Computed values

clean Mo(110) vs. a-Si<sub>3</sub>N<sub>4</sub>, σ(NH<sub>2</sub>) = 4.3 nm⁻², σ(NH) = 4.3 nm⁻², initial uptake of bis(tert-butylimido)bis(dimethylamido)molybdenum after the inhibitor ethanol (100 Pa; a layer with a one-molecule gap in each cell wherever it stays), at 10 Pa precursor
functional: transition-state theory on r2SCAN+rVV10 (no better than guessing on published processes)
remark: this method missed its lab check on sticking probabilities; first steps on ideal surfaces, not a film's selectivity; one patch of a glass that a learned potential made; the slab has a lower form; this approach missed its lab check on selectivity; uptake on Mo(110) is rough; uptake on Si3N4 is rough
log10(R_Mo(110)/R_Si<sub>3</sub>N<sub>4</sub>) for uptake at 150 °C: -23.5
log10(R_Mo(110)/R_Si<sub>3</sub>N<sub>4</sub>) for uptake at 250 °C: -19.5